DFT results

α-AlF3 (space group #167), point defect Cr_Al | DD-RSH-CAM | dNN(Cr–F) at q = +3 1.67 Å | Cr displacement from the ideal lattice site, charge state +3 0.01 Å | dNN(Cr–F) at q = +1 1.78 Å | Cr displacement from the ideal lattice site, charge state +1 0.00 Å | dNN(Cr–F) at q = 0 1.86 Å | Cr displacement from the ideal lattice site, charge state 0 0.00 Å